Calculated properties

formula  case  theory  remark  result
second transition state in the aqueous cleavage of the Si-N bond of Si(NH2)2(OH)-NHSiH3 (a cluster model of silicon nitride) by acid hydrolysis with H3O⁺  3 further explicit waters, etchant at 1 mol/L, associative path; at this point: 3 H transfers  B3LYP-D4/C-PCM  -  length of the Si–N bond to the leaving group 1.735 Å; imaginary frequency (absolute value) 742 1/cm
amorphous In-Ga-Zn oxide (In:Ga:Zn = 1:1:2)  O atom (neighbours Zn at 1.94 Å (which has 4 O), Zn at 1.94 Å (4 O), Zn at 2.00 Å (4 O), In at 2.25 Å (5 O)), defect-free, quenched sample 1  r2SCAN meta-GGA  not checked against measurements; a learned potential made the glass  O 1s binding energy shift in the initial-state approximation, relative to the O mean in the pristine film -0.17 eV
polar o-Hf0.5Zr0.5O2 with 3.12% of the cations replaced by Sr and 1.56% of the O sites left vacant as compensation  (111) film, in-plane biaxial strain +2%, a single quasi-random Zr16Hf15SrO63 configuration  GGA-PBEsol  not checked against measurements  a-axis length 5.295 Å; unit-cell edge b 5.083 Å; lattice constant c 5.111 Å
amorphous InGaZnO4 with 6.9 OH per nm²  F atom (bonded to C; one of 2 alike) of intact adsorbed CF2, coverage 0.86 per nm²  r2SCAN+rVV10  one small patch, and a learned potential made the glass; the surface is metastable, as it has a lower form; a bond of the surface opens  F–C bond length 1.38 Å; height relative to the topmost heavy atom of the surface before adsorption 1.3 Å